At the HSE06 level, ordered Hf0.5Ti0.5TaO4 (space group P2/m) (at 5 GPa) shows a net moment of 0.17 μB per atom. According to LDA, ScNi5 (space group P6/mmm) (+2.25% shear strain between [1-100] and [11-20]) has a net moment of 0.24 μB per atom. According to r2SCAN+rVV10, Fe3As2O8 (space group P-1) (+2% biaxial strain in the (001) plane) has a net moment of 0.92 μB per atom. At the r²SCAN level, Cs2KTbCl6 (space group Fm-3m) shows a net moment of 0.60 μB per atom. At the rMGGAC level, CoNiCu (space group I4mm) (remark: doubtful: the run may have ended in a false, metastable or unconverged electronic or spin state) shows a net moment of 0.82 μB per atom. At the OFR2 level, ZrMn2Pd9 (space group P4/mmm) (+1.2% uniaxial strain along [100]) shows a net moment of 0.72 μB per atom. According to PBEsol, CoPt2Ni9 (space group P-3m1) (-1% biaxial strain in the (0001) plane) has a net moment of 0.68 μB per atom. According to r²SCAN, MnB4 (manganese tetraboride) (space group Pnnm) has a net moment of 0.14 μB per atom. According to MS1, TaNbRuCo3 (space group R3m) has a net moment of 0.73 μB per atom. According to r²SCAN, Co2Ag3Ir3 (space group Amm2) has a net moment of 0.81 μB per atom. At the PBEsol level, TiMnO3-II (-0.8% biaxial strain in the (0001) plane) shows a net moment of 0.00 μB per atom. According to HSE06, CaCoF5 (space group C2/m) (-1% biaxial strain in the (001) plane) has a net moment of 0.00 μB per atom. According to HSE12s, MnCdAl2 (space group I4/mmm) (on the lattice of MnGaAl2) has a net moment of 0.97 μB per atom. At the r²SCAN level, MnCo2In3 (space group P4/mmm) shows a net moment of 0.93 μB per atom. At the HSE12 level, Fe3IrN (space group Pm-3m) shows a net moment of 2.00 μB per atom. At the TASK level, Zr4CrN5 (space group R-3m) (+3.6% uniaxial strain along [0001], other dimensions held) shows a net moment of 0.25 μB per atom. At the TM level, V3As2 (space group P4/m) (-4.5% biaxial strain in the (110) plane) shows a net moment of 0.16 μB per atom. At the HSE06 level, MnSe (manganese monoselenide) (space group P6_3/mmc) (remark: not the ground state) shows a net moment of 2.48 μB per atom. At the PBEsol level, Li3TaNb2Co3Al3 (space group Imm2) (Imm2 order with 33% unlike pairs) shows a net moment of 0.01 μB per atom. According to PBEsol, Co3Ni (space group I4/mmm) (-1% uniaxial strain along [110]) has a net moment of 1.39 μB per atom. According to r²SCAN, PrCoSi (space group P4/nmm) has a net moment of 0.93 μB per atom. According to PBEsol+SOC, Sr2CoZnO2Se2 (space group P3m1) has a net moment of 0.37 μB per atom. At the PBEsol level, Co7Pt (space group Fm-3m) shows a net moment of 1.49 μB per atom. According to PBEsol+SOC, cubic lanthanum cobaltate (space group Pm-3m) (remark: doubtful) has a net moment of 0.32 μB per atom. In experiments on LaCoO3 (phase not stated), the saturation moment per atom is 0.12 μB (10 K, tensile-strained epitaxial film on LSAT(110), magnetization curve). At the MVS level, FeIr2Zn (space group P4/mmm) (+3% biaxial strain in the (001) plane, other dimensions held) shows a net moment of 0.03 μB per atom. According to LDA, MoNi3Co2 (space group P-6m2) has a net moment of 0.76 μB per atom. According to r2SCAN+rVV10, Fe7Ni (space group Fm-3m) (remark: not the ground state) has a net moment of 2.54 μB per atom. At the r2SCAN+SOC level, Sr2ReRhO6 (space group R-3) shows a net moment of 0.18 μB per atom. At the BEEF-vdW level, RuAlO4 (space group P2_1/c) shows a net moment of 0.14 μB per atom. According to AM05+SOC, Al2Fe3Ge (space group R-3m) (remark: not the ground state) has a net moment of 0.74 μB per atom. According to SCAN, BaMnOsO6 (space group P312) (-4.5% biaxial strain in the (0001) plane) has a net moment of 0.56 μB per atom. At the PBEsol level, Sc2Fe2CSn2 (space group C2/m) (spins alternating (010) planes) shows a net moment of 0.00 μB per atom.